When hexagonal GaN (gallium nitride) in P6₃mc, no. 186 (wurtzite structure, under a constant hydrostatic pressure of 4 GPa, in tension along [0001], other stresses relaxed, stress and strain counted from the hydrostatic state) is calculated with DFT (r2SCAN), the strain enthalpy at 1% tensile strain is 1.2 meV atom⁻¹, the strain enthalpy at 2.5% tensile strain is 8.0 meV atom⁻¹, the strain enthalpy at 5% tensile strain is 31.8 meV atom⁻¹, the strain enthalpy at 7.5% tensile strain is 70.3 meV atom⁻¹, the strain enthalpy at 10% tensile strain is 121.2 meV atom⁻¹ and the strain enthalpy at 12.5% tensile strain is 181.9 meV atom⁻¹.

We ran DFT (r2SCAN) on TiN in Fm-3m (under a constant hydrostatic pressure of 4 GPa, in tension along [111], other stresses relaxed, stress and strain counted from the hydrostatic state) (remark: past the first instability in r2SCAN) and found that its strain enthalpy at 32.5% tensile strain is 1116.8 meV atom⁻¹, its strain enthalpy at 35% tensile strain is 1265.4 meV atom⁻¹, its strain enthalpy at 37.5% tensile strain is 1417.9 meV atom⁻¹, its strain enthalpy at 40% tensile strain is 1573.2 meV atom⁻¹, its strain enthalpy at 42.5% tensile strain is 1729.8 meV atom⁻¹ and its strain enthalpy at 45% tensile strain is 1885.8 meV atom⁻¹.

We ran DFT (PBEsol) on hexagonal Co (cobalt) in P6₃/mmc, no. 194 (under a constant hydrostatic tension of 2 GPa, in tension along [2-1-10], other stresses relaxed, stress and strain counted from the hydrostatic state) and found that its strain enthalpy at 1% tensile strain is 1.0 meV atom⁻¹, its strain enthalpy at 2.5% tensile strain is 5.7 meV atom⁻¹, its strain enthalpy at 5% tensile strain is 19.8 meV atom⁻¹, its strain enthalpy at 6.2% tensile strain is 28.9 meV atom⁻¹, its strain enthalpy at 7.5% tensile strain is 38.7 meV atom⁻¹ and its strain enthalpy at 8.4% tensile strain is 45.5 meV atom⁻¹.

We ran DFT (r2SCAN) on cubic RuAl (ruthenium aluminide) in Pm3̄m, no. 221 (under a constant hydrostatic tension of 2 GPa, in shear on (110) along [001], other stresses relaxed, stress and strain counted from the hydrostatic state) (remark: run without spin, though a magnetic state lies lower at the highest stress) and found that its strain enthalpy at 1.4% shear strain is 1.1 meV atom⁻¹, its strain enthalpy at 3.5% shear strain is 6.6 meV atom⁻¹, its strain enthalpy at 7% shear strain is 26.0 meV atom⁻¹, its strain enthalpy at 10.5% shear strain is 57.0 meV atom⁻¹, its strain enthalpy at 14% shear strain is 97.3 meV atom⁻¹ and its strain enthalpy at 17.5% shear strain is 144.3 meV atom⁻¹.

We ran DFT (r2SCAN) on hexagonal AlN (aluminum nitride) in P6₃mc, no. 186 (wurtzite structure, under a constant hydrostatic tension of 2 GPa, in tension along [2-1-10], other stresses relaxed, stress and strain counted from the hydrostatic state) and found that its strain enthalpy at 1% tensile strain is 1.1 meV atom⁻¹, its strain enthalpy at 2.5% tensile strain is 6.7 meV atom⁻¹, its strain enthalpy at 5% tensile strain is 25.7 meV atom⁻¹, its strain enthalpy at 7.5% tensile strain is 55.2 meV atom⁻¹, its strain enthalpy at 10% tensile strain is 93.4 meV atom⁻¹ and its strain enthalpy at 12.5% tensile strain is 138.7 meV atom⁻¹.

We ran DFT (r2SCAN) on cubic W (tungsten) in Im3̄m, no. 229 (under a constant hydrostatic tension of 2 GPa, in tension along [111], other stresses relaxed, stress and strain counted from the hydrostatic state) and found that its strain enthalpy at 15% tensile strain is 276.7 meV atom⁻¹, its strain enthalpy at 17.5% tensile strain is 355.5 meV atom⁻¹, its strain enthalpy at 20% tensile strain is 440.1 meV atom⁻¹, its strain enthalpy at 22.5% tensile strain is 529.3 meV atom⁻¹, its strain enthalpy at 25% tensile strain is 621.1 meV atom⁻¹ and its strain enthalpy at 27.5% tensile strain is 712.7 meV atom⁻¹.

When cubic Al (aluminum) in Fm3̄m, no. 225 (under a constant hydrostatic pressure of 4 GPa, in shear on (111) along [11-2], other stresses relaxed, stress and strain counted from the hydrostatic state) is calculated with DFT (r2SCAN), the strain enthalpy at 1.4% shear strain is 0.5 meV atom⁻¹, the strain enthalpy at 3.5% shear strain is 2.8 meV atom⁻¹, the strain enthalpy at 7% shear strain is 10.7 meV atom⁻¹, the strain enthalpy at 10.5% shear strain is 22.6 meV atom⁻¹ and the strain enthalpy at 14% shear strain is 36.7 meV atom⁻¹.

When Rh in Fm-3m (under a constant hydrostatic tension of 2 GPa, in tension along [100], other stresses relaxed, stress and strain counted from the hydrostatic state) is calculated with DFT (r2SCAN) (remark: run without spin, though a magnetic state lies lower at the highest stress; past the first instability in r2SCAN), the strain enthalpy at 12.5% tensile strain is 175.3 meV atom⁻¹, the strain enthalpy at 15% tensile strain is 237.3 meV atom⁻¹, the strain enthalpy at 17.5% tensile strain is 301.5 meV atom⁻¹, the strain enthalpy at 20% tensile strain is 366.6 meV atom⁻¹, the strain enthalpy at 22.5% tensile strain is 432.4 meV atom⁻¹ and the strain enthalpy at 25% tensile strain is 498.8 meV atom⁻¹.

We ran DFT (r2SCAN) on cubic Ge (germanium) in Fd3̄m, no. 227 (under a constant hydrostatic pressure of 8 GPa, in tension along [111], other stresses relaxed, stress and strain counted from the hydrostatic state) and found that its strain enthalpy at 15% tensile strain is 224.9 meV atom⁻¹, its strain enthalpy at 17.5% tensile strain is 289.1 meV atom⁻¹, its strain enthalpy at 20% tensile strain is 354.8 meV atom⁻¹, its strain enthalpy at 22.5% tensile strain is 419.8 meV atom⁻¹ and its strain enthalpy at 25% tensile strain is 483.1 meV atom⁻¹.

When cubic NiAl (nickel monoaluminide) in Pm3̄m, no. 221 (under a constant hydrostatic pressure of 8 GPa, in tension along [111], other stresses relaxed, stress and strain counted from the hydrostatic state) is calculated with DFT (r2SCAN), the strain enthalpy at 1% tensile strain is 1.2 meV atom⁻¹, the strain enthalpy at 2.5% tensile strain is 7.4 meV atom⁻¹, the strain enthalpy at 5% tensile strain is 27.4 meV atom⁻¹, the strain enthalpy at 7.5% tensile strain is 57.3 meV atom⁻¹, the strain enthalpy at 10% tensile strain is 94.6 meV atom⁻¹ and the strain enthalpy at 12.5% tensile strain is 137.0 meV atom⁻¹.

We ran DFT (r2SCAN) on CoSi2 in Fm-3m (fluorite-type structure, under a constant hydrostatic pressure of 8 GPa, in tension along [100], other stresses relaxed, stress and strain counted from the hydrostatic state) (remark: run without spin, though a magnetic state lies lower at the highest stress; past the first instability in r2SCAN) and found that its strain enthalpy at 30% tensile strain is 350.5 meV atom⁻¹, its strain enthalpy at 32.5% tensile strain is 407.7 meV atom⁻¹, its strain enthalpy at 35% tensile strain is 468.7 meV atom⁻¹, its strain enthalpy at 37.5% tensile strain is 532.9 meV atom⁻¹, its strain enthalpy at 40% tensile strain is 599.9 meV atom⁻¹ and its strain enthalpy at 42.5% tensile strain is 669.3 meV atom⁻¹.

We ran DFT (r2SCAN) on cubic Ir (iridium) in Fm3̄m, no. 225 (under a constant hydrostatic tension of 2 GPa, in tension along [111], other stresses relaxed, stress and strain counted from the hydrostatic state) (remark: past the first instability in r2SCAN) and found that its strain enthalpy at 7.5% tensile strain is 132.8 meV atom⁻¹, its strain enthalpy at 10% tensile strain is 219.4 meV atom⁻¹, its strain enthalpy at 12.5% tensile strain is 316.7 meV atom⁻¹, its strain enthalpy at 15% tensile strain is 418.7 meV atom⁻¹, its strain enthalpy at 17.5% tensile strain is 521.9 meV atom⁻¹ and its strain enthalpy at 20% tensile strain is 624.2 meV atom⁻¹.